Computed values

Crystal; Symmetry; Case; Method; Remark; Result
AgCuS; Cmcm; -3% biaxial strain in the (001) plane; SevenNet-0 (machine-learned potential); without LO-TO splitting; top zone-centre optical mode 311 cm^-1
CO2; P42/mnm, tetragonal; initial structure: P42/mnm; r²SCAN; doubtful: it includes the strain energy of another functional's geometry; formation energy per atom -1.35 eV per atom
TlC4O2F2; P-1; -0.75% uniaxial strain along [010]; r²SCAN; -; "longest Tl bond length in the first coordination shell 3.317 angstrom; average Poisson strain 0.259 %"
InGaAlSb3; Cm; +1.5% uniaxial strain along [001]; evGW0@r2SCAN; -; theoretical lowest direct bandgap 1.123 eV
C18H12IN3O3; P-1, triclinic; -; LDA; doubtful: it includes the strain energy of another functional's geometry; formation energy per atom -0.15 eV per atom
InGa2ZnBa; I-4m2, tetragonal; -; PET-MAD-S 1.6 (machine-learned potential); -; "G_VRH 32.15 GPa; Hill-averaged Young's modulus 78.99 GPa; c11 87.30 GPa; c12 23.24 GPa; c13 33.32 GPa; c33 81.86 GPa"
TaBiPb2O6; Pmm2, orthorhombic; -; SCAN+rVV10; doubtful; orientationally averaged effective hole mass (harmonic average) 1.493 m₀
PtRaCl6; R-3m, rhombohedral; +1.5% isotropic strain within the (0001) plane; r²SCAN; -; cell volume per atom 27.3 Å3/atom
VMnSe3; P21/m, monoclinic; -; PBEsol+DMFT; -; "largest screened d-shell local moment in the paramagnetic phase 3.537 μB; largest instantaneous d-shell moment m_inst 3.716 μB"
SnScGd; I4/mmm, tetragonal; -; PBEsol; -; "D(E) averaged from about 0.2 eV below to about 0.2 eV above EF 1.099 states/eV per atom; spin polarization ratio near the Fermi energy 4.36 %; maximum spin magnetic moment on a single atom 6.962 μB"
Al4CuNiCo2; Pmm2, orthorhombic; -; OFR2; -; D(E) averaged from about 0.2 eV below to about 0.2 eV above EF 0.377 states/eV per atom
ZnPb2O3; P-3m1, trigonal; -; PBEsol; doubtful: the cell is unstable against strain in DFT; "c11 107.4 GPa; c12 137.9 GPa; c13 93.91 GPa; c33 199.6 GPa; c44 40.97 GPa"